Simulation summary

## monoclinic ZrO2, interstitial oxygen (O_i), charge +1, spin 1/2, about C1 symmetry, nucleus: Zr with 8 O at 2.10 to 2.30 Å, 2.19 Å from the atom with the most spin
DD-PBE0 on HSE06 geometries results
remark: this charge is never the stable one; the sign means little, as η is near 1
⁹¹Zr quadrupole coupling constant CQ: 33.2 MHz

## HfZrO4 in No. 7, carbon-on-oxygen substitution (CO), polar orthorhombic phase, Hf and Zr in alternate (001) planes, charge +1, spin 1/2, on the O site with 2 Hf and 2 Zr at a mean 2.19 Å, about C1 symmetry, nucleus: Zr with 7 O at 2.04 to 2.27 Å, 4.52 Å from the atom with the most spin
DD-PBE0 on HSE06 geometries results
remark: this charge is never the stable one
⁹¹Zr quadrupole coupling constant CQ: -19.4 MHz
net unpaired spin inside the atomic Voronoi polyhedron: 0.006 electrons